We ran r2SCAN+rVV10 on the band of the antisymmetric C-H stretch of CH3 bonded to Si (2 modes per cell) at the reacting site after the step SiHMe3 → SiMe3* + H* on adsorbate-free Ru(0001) (A_cell = 1.0 nm²) (remark: such values missed their lab check in r2SCAN+rVV10; the product may have lower forms) and found that its lowest harmonic frequency in the band is 3086 cm-1 and its upper end of the band's harmonic frequency range is 3109 cm-1.
We ran r2SCAN+rVV10 on the band of the bend of CH bonded to two C and Hf (the 4th highest in wavenumber of 5 such; 2 modes per cell) at the reacting site before the step O-Hf(C5H5)(OH)2* + H2O → O-Hf(OH)3* + CpH (earlier: HfCp(NMe2)3 binds at O-H and loses NMe2 as HNMe2, then H2O replaces the grafted group's NMe2 with OH, releasing HNMe2 (twice)) on α-cristobalite SiO2(101) with 4.9 single silanols per nm² (1.6 nm² cell) (remark: such values missed their lab check in r2SCAN+rVV10) and found that its lowest harmonic frequency in the band is 907 cm-1 and its upper end of the band's harmonic frequency range is 921 cm-1.
When the band of the bend of SiH bonded to three Si (2 modes per cell) at the reacting site after the step O-H* + O-HfCl3* → (O)2HfCl2* + HCl (earlier: HfCl4 binds at O-H and loses Cl as HCl) on (2×1)-reconstructed Si(100) surface with each dimer capped by one OH and one H and all OH on the same side of the row (A_cell = 1.2 nm²) is calculated with r2SCAN+rVV10 (remark: the product may have lower forms), the lowest harmonic frequency in the band is 605 cm-1 and the upper end of the band's harmonic frequency range is 619 cm-1.